Calculated properties

With PBEsol, we obtain for rhombohedral KScZr₂N₄ in R3̄m, no. 166 a magnetic moment per atom of 0.00 μB per atom.
Calculations on monoclinic Bi₈Ge₃O₁₈ in Cc, no. 9 with r2SCAN yield a magnetic moment per atom of 0.00 μB per atom.
Calculations on monoclinic CsYSc₄Zr₂N₈ in P2₁/m, no. 11 with r2SCAN yield a magnetic moment per atom of 0.00 μB per atom.
Calculations on CsY4SnSe4 in R-3m with r2SCAN yield a magnetic moment per atom of 0.00 μB per atom.